Computed values

| compound | space group | theory | result |
|---|---|---|---|
| triclinic AgNiCl₄ | P1 | r²SCAN+U | ρ_calc 3.71 g/cm³; decomposition energy (negative if stable) 26 meV/atom |
| orthorhombic Rh₈IrAg₃Zn₁₂ | Cmmm | r2SCAN meta-GGA | ρ_calc 10.67 g/cm³; decomposition energy (negative if stable) -3 meV/atom; cohesive energy 3.59 eV atom⁻¹; total density of states (TDOS) at EF 0.26 per eV per atom |
| trigonal CaMn₂P₂ | P3̄m1 | HSE06+D3 | volume 19.3 Å^3/atom |
| monoclinic MnSnF₄ | Cc | r2SCAN meta-GGA | calculated band-gap energy 3.32 eV |